Simulation summary

With r2SCAN+D3(BJ)-ATM+SOC, we obtain for Ba$_4$PI$_2$Br$_3$ (space group Cm) (remark: doubtful: it includes the strain energy of another functional's geometry) a formation energy referenced to the C2/m phases of Ba$_4$PI$_5$ and Ba$_4$PBr$_5$ of 10.58 meV/atom.